Crystal & Symmetry & System & experiment & Method & Remark & Result \\
\hline
WRuNi2 & I4/mmm & (100) surface, 5.4 Å film & - & WC & - & density of states within about 0.2 eV of the Fermi energy 1.444 states/eV per atom \\
BaAg$_{6}$P$_{2}$ & #123 & neutral P-site vacancy, 36-atom simulation cell, with respect to the elemental phases & - & MACE-MPA-0 (machine-learned potential) & - & formation energy E$_{f}$ 0.88 eV \\
YFe$_{4}$Sn$_{6}$ & - & (001) thin film, approximately 9 Å thick, indexed in the ordered unit cell, with Si on the outermost Sn sites & - & r²SCAN & - & density of states within about 0.2 eV of the Fermi energy 0.644 states/eV per atom; near-E$_{F}$ spin polarization -34.18 %; maximum local spin moment 2.473 Bohr magnetons \\
W$_{8}$Ge$_{2}$GaSi$_{13}$ & #44 & distant dopant pair & - & r2SCAN+SOC & - & density of states within about 0.4 eV of the Fermi energy 0.192 states/eV per atom \\
niobium diphosphide (010) & #12 & 4.9 Å thick layer & - & r²SCAN & - & E$_{vac}$ − E$_{F}$ 4.39 eV \\
MgSi$_{2}$O$_{5}$ & #63 & - & - & SevenNet-l3i5+D3(BJ) (machine-learned potential) & - & bulk modulus B$_{0}$ 145 GPa \\
Ru$_{2}$CoAgAl$_{4}$ & #166 & neutral Al-site vacancy (14-fold site), 32-atom supercell & - & HSEsol & - & density of states within about 0.4 eV of the Fermi energy 0.173 states/eV per atom \\
Ba$_{2}$CuZn (10$\bar{1}$0) & #194 & 11.5 Å thick layer & - & r²SCAN & - & theoretical energy gap 0.00 eV \\
holmium orthovanadate (001) & #88 & 5.5 Å thick layer & - & r²SCAN & - & maximum local spin moment 3.928 Bohr magnetons \\
LaScPd$_{6}$ & #123 & neutral antisite Sc on the Pd sublattice (next to 8 Pd and 4 Sc), 32-atom simulation cell, with respect to the elemental phases & - & PBEsol & doubtful & formation energy E$_{f}$ -0.90 eV \\
Cu$_{5}$In (10$\bar{1}$0) & #189 & 11.9 Å thick layer & - & r2SCAN+D3(BJ)-ATM & doubtful & density of states within about 0.2 eV of the Fermi energy 0.409 states/eV per atom \\
SrY$_{3}$In$_{2}$ & #26 & - & - & HSE06 & doubtful: it includes the strain energy of another functional's geometry & ΔH$_{f}$ -0.42 eV atom⁻¹ \\
LaAgCdP$_{2}$ & #156 & neutral P-site vacancy (next to 3 Ag, 1 Cd and 3 La), 45-atom supercell & - & r²SCAN & - & theoretical width of the largest electronic gap close to E$_{F}$ 1.018 eV; theoretical E$_{LUMO}$ − E$_{HOMO}$ 0.000 eV \\
pyrite-type GeN$_{2}$ & - & As atom occupying a Ge lattice site, 1/8 substitution & - & r²SCAN & - & lattice parameter a 4.720 angstrom; average nearest-neighbor distance at the 6-coordinate dopant site 2.091 angstrom; ΔV/V (per-atom volumes) 2.415 % \\
Sn$_{6}$Ge$_{5}$Si & #156 & Ga atom occupying a Ge lattice site (site 2 of 5), 1/15 substitution & - & PET-OMat-S (machine-learned potential) & - & substitution energy E$_{sub}$ -0.12 eV \\
BiAlO3 & P4mm & Ge substituting for Bi, 1 in 8 & - & r2SCAN+rVV10 & - & substitution energy E$_{sub}$ 1.49 eV \\
In2PAs & Cm & (010) surface, 4.2 Å film & - & PBEsol & - & VBM depth below vacuum 5.25 eV \\
TiNiCu$_{2}$ (010) & #11 & 7.5 Å thick layer & - & LDA & - & E$_{vac}$ − E$_{F}$ 4.32 eV \\
alpha-strontium metasilicate & - & Nb atom occupying a Si lattice site (site 2 of 2), 1/6 substitution & - & PBEsol+U & - & M$_{tot}$ per cell 1 Bohr magnetons; maximum local spin moment 0.744 Bohr magnetons \\
yttrium orthovanadate & #15 & Pb atom occupying a vanadium lattice site, 1/4 substitution & - & mBJ & - & M$_{tot}$ per cell 1 Bohr magnetons; maximum local spin moment 0.360 Bohr magnetons \\
cubic indium oxide & - & Sr atom occupying an In lattice site (site 2 of 2), 1/16 substitution & undoped In2O3 (cubic, Ia-3): band gap 2.6 eV (indirect, forbidden) & HSE06 & doubtful: the run may have ended in a false, metastable or unconverged electronic or spin state & theoretical width of the largest electronic gap close to E$_{F}$ 2.438 eV; theoretical E$_{LUMO}$ − E$_{HOMO}$ 0.000 eV; maximum local spin moment 0.127 Bohr magnetons \\
Ta5Ti3C8 & C222 & neutral Ti vacancy (site 2 of 2), 32-atom cell, from the pure elements & - & OFR2 & doubtful: it includes the strain energy of another functional's geometry & formation energy E$_{f}$ 5.78 eV \\
hcp titanium & - & - & - & HISS & - & density of states within about 0.4 eV of the Fermi energy 0.617 states/eV per atom \\
K$_{2}$SrZn$_{2}$S$_{4}$ (010) & #12 & 8.0 Å thick layer & - & PBEsol+D3(BJ) & - & theoretical minimum direct energy gap 1.724 eV \\
In$_{5}$GaPSb$_{5}$ & #8 & neutral Sb-site vacancy (site 2 of 5), 36-atom simulation cell, with respect to the elemental phases & - & MS1 & doubtful: it includes the strain energy of another functional's geometry & formation energy E$_{f}$ 2.03 eV \\
CsKMnCl$_{4}$Br$_{2}$ & #119 & - & - & TM & doubtful: it includes the strain energy of another functional's geometry & ΔH$_{f}$ -1.55 eV atom⁻¹ \\
Cs$_{2}$Cd$_{2}$OSe$_{2}$ & #12 & - & - & PBEsol & - & ΔH$_{f}$ -1.03 eV atom⁻¹ \\
ordered In$_{0.25}$Al$_{0.75}$P$_{0.5}$Sb$_{0.5}$ (11$\bar{2}$0) & #160 & 6.3 Å thick layer & - & vdW-DF2 & - & theoretical minimum direct energy gap 0.475 eV \\
Zr$_{3}$Au$_{2}$Zn$_{4}$ & - & (001) thin film, t$_{film}$ ≈ 14 Å, surface ∥ parent {10-11}_hex, Mg replacing the outermost Zn & - & HSE06 & - & theoretical energy gap 0.00 eV \\
SrPd2Al & R-3m & - & - & r²SCAN & - & mean atomic volume 22.1 Å^3/atom \\
Zr$_{3}$Fe$_{2}$Cu & - & (110) thin film, slab thickness of about 9 Å & - & HSE06 & - & E$_{vac}$ − E$_{F}$ 4.02 eV \\
Fe-langasite Ba$_{3}$Fe$_{3}$Si$_{2}$TaO$_{14}$ & - & neutral antisite Ta on the Si sublattice, 46-atom supercell & - & r²SCAN & not the ground state & average outward displacement of the defect's nearest neighbors 0.205 angstrom; displacement d$_{max}$ of the most displaced host atom 0.320 angstrom \\